First-principles data

## TiGeSi [No. 43]
DFT (r2SCAN) results
magnetic moment: 0.0 Bohr magnetons per atom

## RbSn₂Cl₅ [No. 140]
r2SCAN+rVV10 results
volume per atom: 28 Å^3/atom

## negatively charged NV center in diamond with back-site silicon, a strain of (+0.5%, +0.5%, 0%) and isotopic abundances of 0.555% ¹³C and 10% ²⁹Si
r2SCAN hyperfine tensors results
nuclear memories per centre: 0.313

## Ra₂PdAg(110) surface [No. 225]
r2SCAN+rVV10 results
surface formation energy: 0.6 J/m^2

## I-Cu₂WS₄ [No. 121]
HSE06+D3 results
formation energy: -0.4 eV atom⁻¹

## gudmundite (FeSbS)
DFT (PBEsol) results
magnetic moment: 0.0 Bohr magnetons per atom

## Sr₂AlH₄I₃ [No. 4]
r2SCAN+rVV10 results
volume per atom: 27 Å^3/atom

## Li₂BaPt₂(103) surface [No. 139]
DFT (r2SCAN) results
surface formation energy: 0.7 J/m^2

## HgGa₂S₄(100) surface [No. 82]
r2SCAN+rVV10 results
IE (semilocal DFT): 7.06 eV
electron affinity at the semilocal level: 4.91 eV

## Ta₂NbBi [No. 139]
r2SCAN+rVV10 results
magnetic moment: 0.0 Bohr magnetons per atom

## Hf₂ReAl(110) surface [No. 225]
r2SCAN+rVV10 results
surface formation energy: 2.2 J/m^2

## VAu4 [I4/m], (121) surface
PET-MAD, on a structure that it relaxed and DFT didn't results
MLIP adsorption energy E_ads of O at the MLIP-relaxed geometry: -1.34 eV
adsorption energy E_ads of OH (structure optimized and energy computed with a machine-learning interatomic potential): -1.41 eV
oxygen adsorption energy minus OH adsorption energy, relaxed and evaluated with a machine-learning interatomic potential: 0.06 eV

## Au₃Pd/Pd/Re(0001) at 150 °C
RPBE harmonic vibrations results
metal–adsorbate stretching frequency of CO adsorbed atop: 371 cm⁻¹
ν_C–O (on-top CO): 2062 cm⁻¹

## Na3Si5B3O16 [P63]
DFT (r2SCAN) results
volume per atom: 11 Å^3/atom

## Hf₄Ni₂C [No. 227]
DFT (r2SCAN) results
formation energy: -0.6 eV atom⁻¹

## AcScO₃ [No. 167]
DFT (r2SCAN) results
r2SCAN high-frequency relative permittivity: 4.54